compound & system & theory & remark & result \\
\hline
formation of Mo(NH)(PF$_{3}$)$_{2}$* and H* from Mo(NH$_{2}$)(PF$_{3}$)$_{2}$* on the Mo/N-terminated β-Mo$_{2}$N(001) slab & - & rev-vdW-DF2 & this method puts whole depositions too far uphill & reaction energy (each species adsorbed separately) 0.00 eV \\
amorphous In-Zn oxide (In:Zn = 1:2) & O atom (bonded to 1 In and 3 Zn; 2.54 Å from the defect) at interstitial H (charge -1; as a hydroxyl; nearest metals Zn at 2.5 Å, Zn at 2.6 Å, Zn at 2.7 Å, Zn at 2.8 Å and Zn at 2.9 Å) & r2SCAN meta-GGA & such values missed their lab check; a learned potential made the glass; it may ionize in a larger cell; metals trap two of the electrons, and in HSE06 such forms are almost never as stable as charge +1; includes a lasting rearrangement of the glass & quadrupole coupling C_Q of ¹⁷O -1.43 MHz; field-gradient asymmetry η 0.55 \\
interstitial H near the interface of Si3N4 on Si(111) & 1.3 Å into the amorphous Si3N4 from interface 2, bonded to 1 N at charge +1, bonded to 1 N at charge -1, Fermi level at the VBM of Si, against H2 molecules & HISS & one site in one model; its rebonding leaves an atom further out short of a bond; the H stays a proton, with its electrons on the stack's own atoms; not converged with the cell's size; not checked against measurements & formation energy (charge -1) 1.86 eV \\
zincblende gallium antimonide & iron interstitial, atoms exchanged with reservoirs of the pure elements & r2SCAN+rVV10 with HSE06 band edges & an unsure finite-size correction; a lower state may be missing; not checked against measurements & formation energy with Fermi level in mid gap 2.22 eV; most stable charge with Fermi level in mid gap 1 e \\
dissociation of aqueous [Hf(HPO$_{4}$)(H$_{2}$PO$_{4}$)(OH)(H$_{2}$O)$_{3}$] into [Hf(HPO$_{4}$)$_{2}$(OH)(H$_{2}$O)$_{2}$]⁻, H⁺ and H$_{2}$O & ligand, in any protonation state: phosphate & ωB97M-V/SMD//B3LYP-D4 with no outer waters and a literature proton hydration energy & this method missed its lab check; the method's mean absolute error on like measurements is 4.1 log units & pKa at 25 °C -0.4; standard Gibbs energy of reaction at 25 °C -2.5 kJ/mol \\
CH$_{3}$CH$_{2}$CHCH$_{2}$* → CH$_{3}$CHCHCH$_{2}$* + H* on Ir(100) & - & r2SCAN+rVV10//rev-vdW-DF2 & not checked against measurements & reaction energy (each species adsorbed separately) -0.77 eV \\
Ia-3 In$_{2}$O$_{3}$ with 9.5×10²⁰ Se atoms/cm³ occupying 3.12% of the In positions & dopants: neutral and periodic, site neighbors: 6 O, lattice: undoped r2SCAN, site symmetry: 1, SOC: off & LAK on r2SCAN geometries & not checked against measurements; another form is close in energy, and other methods may prefer it & shift on doping of the lowest level into which the valence band edge splits -0.278 eV; spectral weight of the lowest level into which the valence band edge splits 11 %; shift on doping of the second-lowest level into which the valence band edge splits -0.125 eV; spectral weight of the second-lowest level into which the valence band edge splits 20 %; shift on doping of the third-lowest level into which the valence band edge splits 0.058 eV; spectral weight of the third-lowest level into which the valence band edge splits 52 % \\
the reaction AlCl3* → AlCl2* + Cl* on Al-terminated RuAl(100) precovered with 5.6 Cl per nm² & 1.07 nm² cell & harmonic transition-state theory on optB88-vdW//rev-vdW-DF2 & the same calculation in rev-vdW-DF2 missed its lab check on clean surfaces' barriers; the saddle has no imaginary mode on a rigid slab; the search may have missed a lower arrangement of the layer; any barrier to entering the layer is left out; may be too fast, as any rise to the separated fragments isn't counted & log10 of the reaction probability per collision from the gas (300 °C, if the layer doesn't block it) 0.0 \\